First-principles data

crystal & symmetry & system & theory & result \\
\hline
FeB-type TiSi & - & +3% uniaxial deformation along [010], cell otherwise fixed & DFT (PBE) & mean nearest-neighbour distance 2.514 angstrom; minimum distance from Ti to its nearest neighbors 2.582 angstrom; d$_{max}$ from Ti to its first coordination shell 2.766 angstrom \\
hcp Hf & P6$_3$/mmc & +2% uniaxial deformation along [11$\bar{2}$0], cell otherwise fixed & r2SCAN meta-GGA & mean nearest-neighbour distance 3.128 angstrom; minimum distance from Hf to its nearest neighbors 3.128 angstrom; d$_{max}$ from Hf to its first coordination shell 3.257 angstrom \\